Computed values

gaseous Al(C5Me5)Me, name: methyl(pentamethylcyclopentadienyl)aluminium | ωB97M-V//ωB97X-D3(BJ) (remark: not checked against measurements) | vertical ionization energy: 5.45 eV | adiabatic ionization energy: 4.49 eV | vertical electron affinity: 0.28 eV | adiabatic electron affinity (the anion is rearranged): 0.91 eV | anion vertical detachment energy (the anion is rearranged): 1.95 eV